Computed values

With RPBE//rev-vdW-DF2, we obtain for Ru(CO)5(g) + 5 O3(g) → Ru(s) + 5 CO2(g) + 5 O2(g) (remark: this method missed its lab check, putting depositions too far uphill) an electronic contribution to the reaction energy of -19.53 eV, a Gibbs free energy change at 200 °C for gaseous reactants and products each at 1 bar of -21.64 eV, a Gibbs free energy change at 300 °C for gaseous reactants and products each at 1 bar of -22.11 eV and a Gibbs free energy change at 400 °C for gaseous reactants and products each at 1 bar of -22.56 eV.
Calculations on the reaction Ni(CO)4(g) + SiH3CH3(g) → NiSi(s) + 4 CO(g) + H2(g) + CH4(g) with RPBE//rev-vdW-DF2 (remark: this method missed its lab check, putting depositions too far uphill) yield an electronic contribution to the reaction energy of 1.39 eV, a Gibbs free energy change at 200 °C for gaseous reactants and products each at 1 bar of -1.18 eV, a Gibbs free energy change at 300 °C for gaseous reactants and products each at 1 bar of -1.68 eV and a Gibbs free energy change at 400 °C for gaseous reactants and products each at 1 bar of -2.17 eV.
With RPBE//rev-vdW-DF2, we obtain for the reaction MoCl5(g) → Mo(s) + 5/2 Cl2(g) (remark: this method missed its lab check, putting depositions too far uphill) an electronic contribution to the reaction energy of 5.01 eV, a Gibbs free energy change at 200 °C for gaseous reactants and products each at 1 bar of 4.12 eV, a Gibbs free energy change at 300 °C for gaseous reactants and products each at 1 bar of 3.95 eV and a Gibbs free energy change at 400 °C for gaseous reactants and products each at 1 bar of 3.78 eV.
Calculations on the reaction Ir(C2H4)2Cp(g) + 23/2 H2(g) → Ir(s) + 9 CH4(g) with r2SCAN+rVV10//rev-vdW-DF2 (remark: this method missed its lab check, putting depositions too far uphill) yield an electronic contribution to the reaction energy of -11.94 eV, a Gibbs free energy change at 200 °C for gaseous reactants and products each at 1 bar of -8.66 eV, a Gibbs free energy change at 300 °C for gaseous reactants and products each at 1 bar of -8.33 eV and a Gibbs free energy change at 400 °C for gaseous reactants and products each at 1 bar of -7.97 eV.
With r2SCAN+rVV10//rev-vdW-DF2, we obtain for the reaction NiCp(NO)(g) + 4 SiH3Cl(g) → NiSi2(s) + 2 SiCl2(g) + 2 C2H2(g) + CO(g) + 5 H2(g) + NH3(g) (remark: this method missed its lab check, putting depositions too far uphill) an electronic contribution to the reaction energy of 4.40 eV, a Gibbs free energy change at 200 °C for gaseous reactants and products each at 1 bar of 0.19 eV, a Gibbs free energy change at 300 °C for gaseous reactants and products each at 1 bar of -0.62 eV and a Gibbs free energy change at 400 °C for gaseous reactants and products each at 1 bar of -1.44 eV.
Calculations on the reaction Rh(hfac)(CO)2(g) + 5/2 chd(g) → Rh(s) + 5/2 C6H6(g) + 2 CF3CHO(g) + 2 CO(g) + CH4(g) (chd: 1,3-cyclohexadiene, hfac: hexafluoroacetylacetonate) with optB88-vdW//rev-vdW-DF2 (remark: this method missed its lab check, putting depositions too far uphill) yield an electronic contribution to the reaction energy of 0.47 eV, a Gibbs free energy change at 200 °C for gaseous reactants and products each at 1 bar of -2.75 eV, a Gibbs free energy change at 300 °C for gaseous reactants and products each at 1 bar of -3.36 eV and a Gibbs free energy change at 400 °C for gaseous reactants and products each at 1 bar of -3.96 eV.
Calculations on the reaction 3 Rh(CH2CHCH2)(CO)2(g) + 8 SiH2I2(g) → Rh3Si4(s) + 4 SiI4(g) + 3 CH3CHCH2(g) + 6 CO(g) + 13/2 H2(g) with optB88-vdW//rev-vdW-DF2 (remark: this method missed its lab check, putting depositions too far uphill) yield an electronic contribution to the reaction energy of -3.18 eV, a Gibbs free energy change at 200 °C for gaseous reactants and products each at 1 bar of -7.77 eV, a Gibbs free energy change at 300 °C for gaseous reactants and products each at 1 bar of -8.67 eV and a Gibbs free energy change at 400 °C for gaseous reactants and products each at 1 bar of -9.56 eV.